DFT results

Compound; System; Method; Remark; z − z(top heavy atom of the adsorbate-free surface) [Å]
clean (0001) face of Al2O3 in the alpha phase; "Cl atom (bonded to Hf, and to Al of the surface; Cl-Hf 2.56 Å, Cl-surface Al 2.29 Å) of intact adsorbed HfCl4, adsorbate coverage of 0.73 per nm²"; r2SCAN+rVV10; at best metastable, as a reacted form is lower; 2.6